1. Cd5Cu (space group P-3m1): r²SCAN ρλ along the c-axis 12.94 10⁻¹⁶ Ω m²
2. TiRuGa (space group Imma): GGA-PBEsol longitudinal wave speed cL in a polycrystal 5.818 km s⁻¹, vt (polycrystal) 2.950 km s⁻¹, θD^el 400.4 K
3. ordered Ge0.5Sn0.5S0.25Se0.75 (space group Pmm2): MACE-MPA-0 (machine-learned potential) atomic volume 25.0 Å³ per atom
4. Sr2YAgSe4 (space group P2/m), external pressure of 8 GPa: r²SCAN atomic volume 24.3 Å³ per atom